Computed values

According to r²SCAN, Ni$_{3}$Pb$_{2}$S$_{2}$ (space group R$\bar{3}$m) has a states at the Fermi level of 0.46 per eV per atom.
At the r²SCAN level, TiCoZn2 (space group P21/m) shows a states at the Fermi level of 0.54 per eV per atom.
At the r²SCAN level, TiMnCu$_{4}$Zn$_{2}$ (space group P4/mmm) shows a states at the Fermi level of 0.49 per eV per atom.
At the r²SCAN level, CuAu$_{6}$In$_{3}$ (space group R$\bar{3}$) shows a states at the Fermi level of 0.31 per eV per atom.
According to r²SCAN, Sr$_{2}$LaAu$_{6}$ (space group P6/mmm) has a states at the Fermi level of 0.47 per eV per atom.
According to r²SCAN, Sr$_{3}$Ir$_{4}$Al$_{4}$ (space group I$\bar{4}$3m) has a states at the Fermi level of 0.48 per eV per atom.
At the r²SCAN level, LaPdCu$_{2}$Ga$_{2}$ (space group Cmmm) shows a states at the Fermi level of 0.53 per eV per atom.
According to r²SCAN, Sc2Mg3Hf2 (space group Cmmm) has a states at the Fermi level of 0.84 per eV per atom.